{"compound": "CdI2-type TiTe2", "system": "+0.5% uniaxial deformation along [1-100]", "method": "r2SCAN", "density of electronic states g(E) within roughly 0.2 eV on either side of the Fermi level [states/eV per atom]": 0.424, "mean Fermi velocity ⟨vF⟩ [10⁵ m/s]": 3.968}
{"compound": "Hf4CoPd", "space_group": "P4/mmm", "method": "r²SCAN+SOC", "magnetization M [Bohr magnetons per atom]": 0.1}
{"compound": "Br3 Si1", "space_group": "R-3", "system": "under an applied pressure of 1 GPa", "method": "PBEsol+D3", "calculated minimum direct band gap [eV]": 4.160}
{"compound": "Hg2 In2 Sr1", "space_group": "I4/mmm", "method": "r²SCAN+rVV10", "volume [Å³ per atom]": 27}